Computed values

With DFT (PBE), we obtain for Ba2ZrTiO6 (P4/mmm) (+2.4% biaxial strain in the (001) plane, other dimensions held) a direction-averaged hole mass mh (harmonic mean) of 1.248 mₑ.
With DFT (PBEsol), we obtain for a 2D sheet of MgP2SnS6 (-0.8% biaxial strain in its plane) a direction-averaged hole mass mh (harmonic mean) of 0.806 mₑ, an E_strain of 1.126 meV atom⁻¹ and an average in-plane stress (tensile positive) of -0.599 N/m.
Calculations on LiAlF4 (Cmmm) with PBE+D4 yield a direction-averaged hole mass mh (harmonic mean) of 3.242 mₑ.
Calculations on H2Cd2SiO5 (Imm2) with revTPSS yield a direction-averaged hole mass mh (harmonic mean) of 2.413 mₑ.
Calculations on Cu3In2AlO6 (C2/m) (at 6 GPa) with AM05 (remark: doubtful) yield a direction-averaged hole mass mh (harmonic mean) of 2.508 mₑ.
With DFT (PBE), we obtain for Rb2Te (P63/mmc) (at 3 GPa) a direction-averaged hole mass mh (harmonic mean) of 0.405 mₑ.
Calculations on YAgSTe (Pmm2) (-2% biaxial strain in the (001) plane) with GLLB-SC yield a direction-averaged hole mass mh (harmonic mean) of 0.613 mₑ.
Calculations on MoWTe4 (C2/m) (+2.4% uniaxial strain along [010]) with rev-vdW-DF2 (remark: doubtful) yield a direction-averaged hole mass mh (harmonic mean) of 1.356 mₑ.
With DFT (r2SCAN), we obtain for In3Ga2Al3P8 (Cm) (+1.5% biaxial strain in the (001) plane) a direction-averaged hole mass mh (harmonic mean) of 0.269 mₑ, an E_strain of 5.018 meV atom⁻¹ and an average in-plane normal stress (+ tensile, − compressive) of 2.413 GPa.
With DFT (PBE), we obtain for Ge7Si3 (R3m) a direction-averaged hole mass mh (harmonic mean) of 0.067 mₑ.
Calculations on Pb2SnTiO6 (P21/c) (-1.5% biaxial strain in the (001) plane) with DFT (PBEsol) yield a direction-averaged hole mass mh (harmonic mean) of 0.664 mₑ, an E_strain of 5.740 meV atom⁻¹ and an average in-plane normal stress (+ tensile, − compressive) of -4.928 GPa.
With DFT (PBEsol), we obtain for GaAl2P2As (Cm) a direction-averaged hole mass mh (harmonic mean) of 0.253 mₑ.
Calculations on ScPb2NbO6 (Amm2) (-1.5% biaxial strain in the (100) plane) with DFT (PBE) yield a direction-averaged hole mass mh (harmonic mean) of 0.629 mₑ, an E_strain of 3.328 meV atom⁻¹ and an average in-plane normal stress (+ tensile, − compressive) of -2.326 GPa.
In the lab, unstrained SiC (3C, F-43m) shows a hole mass of 0.45 m_e. With DFT (PBE), we obtain for 3C-SiC (F-43m) (+3% biaxial strain in the (111) plane, other dimensions held) a direction-averaged hole mass mh (harmonic mean) of 0.499 mₑ, an E_strain of 31.52 meV atom⁻¹ and an average in-plane normal stress (+ tensile, − compressive) of 15.27 GPa.
Calculations on LaScO3 (P3m1) (at 4 GPa) with DFT (r2SCAN) (remark: doubtful) yield a direction-averaged hole mass mh (harmonic mean) of 2.074 mₑ.
With DFT (r2SCAN), we obtain for YInAl2N4 (Cm) (remark: doubtful) a direction-averaged hole mass mh (harmonic mean) of 0.709 mₑ.
With rev-vdW-DF2, we obtain for Ge2Sc2Se5 (P-3m1) a direction-averaged hole mass mh (harmonic mean) of 0.668 mₑ.
Calculations on Sn6SiO8 (P63mc) (-2.4% biaxial strain in the (0001) plane) with mBJ (remark: doubtful) yield a direction-averaged hole mass mh (harmonic mean) of 1.195 mₑ.
Calculations on Cd2ZnSeTe2 (Imm2) (+2% biaxial strain in the (100) plane) with GLLB-SC yield a direction-averaged hole mass mh (harmonic mean) of 0.184 mₑ.
Calculations on SnPtS4 (C2/m) with PBE+D3(BJ) (remark: doubtful) yield a direction-averaged hole mass mh (harmonic mean) of 0.594 mₑ.
Calculations on CuCrO2 (C2/m) (+1% biaxial strain in the (001) plane) with DFT (PBEsol) (remark: doubtful) yield a direction-averaged hole mass mh (harmonic mean) of 1.666 mₑ.
Calculations on Ba4ZrSnO8 (C2/m) with DFT (LDA) (remark: doubtful) yield a direction-averaged hole mass mh (harmonic mean) of 1.666 mₑ.
Calculations on SrHfO3 (Imma) (+3% biaxial strain in the (001) plane) with DFT (PBE) (remark: doubtful) yield a direction-averaged hole mass mh (harmonic mean) of 2.142 mₑ.
Calculations on KAgO (I4/mmm) with DFT (PBE) (remark: doubtful) yield a direction-averaged hole mass mh (harmonic mean) of 3.219 mₑ.
With SCAN, we obtain for LuYAl2O6 (R32) a direction-averaged hole mass mh (harmonic mean) of 0.907 mₑ.
With DFT (PBEsol), we obtain for LuGa2AlS6 (R3) (+4.5% biaxial strain in the (0001) plane) a direction-averaged hole mass mh (harmonic mean) of 0.479 mₑ and an average in-plane normal stress (+ tensile, − compressive) of 6.732 GPa.
With DFT (PBE), we obtain for YScAl2O6 (I-42m) a direction-averaged hole mass mh (harmonic mean) of 1.108 mₑ.
Calculations on Ca3BN2Br3 (R32) (+2% biaxial strain in the (0001) plane) with DFT (r2SCAN) yield a direction-averaged hole mass mh (harmonic mean) of 3.459 mₑ, an E_strain of 2.867 meV atom⁻¹ and an average in-plane normal stress (+ tensile, − compressive) of 0.978 GPa.
Calculations on Sn7PbO8 (Cm) with DFT (LDA) (remark: doubtful: it relaxed to a cell whose proportions differ from the given one's by over 8%) yield a direction-averaged hole mass mh (harmonic mean) of 1.196 mₑ.
With DFT (PBEsol), we obtain for Rb2MnTe2 (Ibam) (+1.5% shear strain between [001] and [100]) a direction-averaged hole mass mh (harmonic mean) of 0.660 mₑ, a largest on-site spin moment of 4.068 Bohr magnetons, an E_strain of 0.224 meV atom⁻¹ and a shear stress of 0.130 GPa.
Calculations on NaLiGa2Se4 (C2221) (+1.5% uniaxial strain along [010]) with DFT (PBE) yield a direction-averaged hole mass mh (harmonic mean) of 1.121 mₑ.
With DFT (r2SCAN), we obtain for AuInCo4Se8 (F-43m) a direction-averaged hole mass mh (harmonic mean) of 0.494 mₑ.